Calculated properties

With r2SCAN+rVV10, we obtain for a metal–ferroelectric–metal stack (P4mm KNbO3 (001) film, RhAl (001) electrodes with Rh termination, short-circuited) (17 cation planes thick, ending in KO, CsCl-type RhAl strained to fit the film, abrupt single-domain model, at the interface that the polarization points away from) (remark: not checked against measurements; the electrode is strained by up to 5.6%) a density of atomic contacts across the interface between film-side O and electrode-side Rh of 6.3 per nm², a shortest contact distance between film O and electrode Rh atoms of 2.00 angstrom, a mean contact distance between the film's oxygen and the electrode's rhodium atoms of 2.00 angstrom, a density of atomic contacts across the interface between film-side K and electrode-side Rh of 31.7 per nm², a shortest contact distance between film K and electrode Rh atoms of 2.60 angstrom and a mean contact distance between the film's potassium and the electrode's rhodium atoms of 3.46 angstrom.
With r2SCAN+rVV10, we obtain for a tetragonal P4mm KNbO3(001) ferroelectric capacitor with Rh(001) electrodes under short-circuit boundary conditions (17 cation planes thick, ending in NbO2, fcc Rh strained to fit the film, abrupt single-domain model, at the interface that the polarization points toward) (remark: not checked against measurements) a density of atomic contacts across the interface between film-side O and electrode-side Rh of 12.7 per nm², a shortest contact distance between film O and electrode Rh atoms of 2.07 angstrom, a mean contact distance between the film's oxygen and the electrode's rhodium atoms of 2.07 angstrom, a density of atomic contacts across the interface between film-side Nb and electrode-side Rh of 25.4 per nm², a shortest contact distance between film Nb and electrode Rh atoms of 2.79 angstrom and a mean contact distance between the film's niobium and the electrode's rhodium atoms of 2.79 angstrom.
Calculations on a metal–ferroelectric–metal stack (P4mm PbTiO3 (001) film, RhAl (001) electrodes with Rh termination, short-circuited) (17 cation planes thick, ending in TiO2, CsCl-type RhAl strained to fit the film, abrupt single-domain model, at the interface that the polarization points toward) with r2SCAN+rVV10 (remark: not checked against measurements; the electrode is strained by up to 7.8%) yield a density of atomic contacts across the interface between film-side O and electrode-side Rh of 13.3 per nm², a shortest contact distance between film O and electrode Rh atoms of 2.16 angstrom, a mean contact distance between the film's oxygen and the electrode's rhodium atoms of 2.16 angstrom, a density of atomic contacts across the interface between film-side Ti and electrode-side Rh of 26.6 per nm², a shortest contact distance between film Ti and electrode Rh atoms of 2.72 angstrom and a mean contact distance between the film's titanium and the electrode's rhodium atoms of 2.72 angstrom.